Simulation summary

As measured, MoN (phase not stated) has a work function of 5.33 eV (capacitor top electrode material). With r2SCAN, we obtain for the (10-11) surface of NiAs-type MoN (space group P63/mmc) a work function of 3.95 eV.

Calculations on the (112) surface plane of tetragonal Ta3Au2 (space group I4/mmm, tetragonal) with r²SCAN+rVV10 yield a work function of 4.49 eV.

Calculations on the (107) surface of Mg3In4 (space group I4/mmm) with r²SCAN+rVV10 yield a work function of 3.86 eV.

With r2SCAN, we obtain for the (01-18) surface of TiV2C2 (space group R-3m) a work function of 3.94 eV.

With r2SCAN, we obtain for the (22-1) surface plane of monoclinic ThOs2P2 (space group C2/c, monoclinic) a work function of 4.20 eV.

Calculations on the (11-20) surface plane of hexagonal YRh5 (space group P6/mmm, hexagonal) with r2SCAN yield a work function of 4.28 eV.

Calculations on the (001) surface plane of tetragonal Sc2W7 (space group I4/mmm, tetragonal) with r²SCAN+rVV10 yield a work function of 3.05 eV.

Calculations on the (110) surface of TaNiPt (space group I4mm) (no spin) with r2SCAN yield a work function of 4.90 eV.

Calculations on the (10-10) surface plane of C14 HfAl2 with PBEsol yield a work function of 3.97 eV.

Calculations on the (20-21) surface plane of D019 Co3Pt with r2SCAN yield a work function of 4.84 eV.

With r2SCAN, we obtain for the (310) surface plane of cubic Hf2TaOs (space group Fm-3m, cubic) a work function of 3.36 eV.

Calculations on the (10-13) surface plane of hexagonal NbPtAl (space group P63/mmc, hexagonal) with r2SCAN yield a work function of 4.34 eV.

With PBEsol, we obtain for the (331) surface plane of cubic NiRhAl2 (space group Fm-3m, cubic) (no spin) a work function of 4.69 eV.

Calculations on the (120) surface of LaPrNi8Ru2 (space group Pmmm) with r2SCAN yield a work function of 3.49 eV.

Calculations on the (101) surface of NiPd4 (space group I4/m) with r2SCAN yield a work function of 4.70 eV.

With r²SCAN+rVV10, we obtain for the (001) surface plane of orthorhombic Sr4(CN2)N2 (space group Pnma, orthorhombic) a work function of 2.27 eV.

With r2SCAN, we obtain for the (010) surface plane of orthorhombic VNiPt (space group Cmcm, orthorhombic) a work function of 4.82 eV.

Calculations on the (111) surface plane of inverse perovskite Sc3InN with r2SCAN yield a work function of 4.24 eV.

Calculations on the (101) surface plane of orthorhombic CaSn (space group Cmcm, orthorhombic) with PBEsol yield a work function of 3.73 eV.

Calculations on the (001) surface of Na14Li (space group I4/m) with r2SCAN yield a work function of 2.66 eV.

With r2SCAN, we obtain for the (011) surface of FeNiSn (space group Cmcm) a work function of 4.42 eV.

With r2SCAN, we obtain for the (02-21) surface plane of rhombohedral B13C2 (space group R-3m, rhombohedral) a work function of 5.00 eV.

Measurements on CoSi2 (Fm-3m) find a work function of 4.4 eV. Calculations on the (111) surface of fluorite-type CoSi2 (space group Fm-3m) (no spin) with PBEsol yield a work function of 5.14 eV.

With r2SCAN, we obtain for the (310) surface plane of monoclinic Th3Pd2Ge4 (space group C2/m, monoclinic) a work function of 3.60 eV.

Calculations on the (10-11) surface plane of rhombohedral InSnO2 (space group R-3m, rhombohedral) with RPBE yield a work function of 4.22 eV.

With r2SCAN, we obtain for the (0001) surface plane of rhombohedral Zr32O9N27 (space group R-3m, rhombohedral) a work function of 4.54 eV.

With r2SCAN, we obtain for the (01-11) surface plane of trigonal Pd5B2 (space group P-3m1, trigonal) a work function of 4.93 eV.

With r2SCAN, we obtain for the (10-11) surface plane of hexagonal NdCo3Si2 (space group P6/mmm, hexagonal) (no spin) a work function of 4.18 eV.

Calculations on the (103) surface plane of orthorhombic SnGe2 (space group Pmma, orthorhombic) with r2SCAN yield a work function of 4.67 eV.

With r2SCAN, we obtain for the (10-11) surface of W3Mo3Al2 (space group R32) a work function of 4.28 eV.

With r2SCAN, we obtain for the (102) surface plane of monoclinic MnFeSi2 (space group P21, monoclinic) a work function of 4.46 eV.

Calculations on the (112) surface plane of tetragonal LaCu4P3 (space group P4/nmm, tetragonal) with r2SCAN yield a work function of 4.21 eV.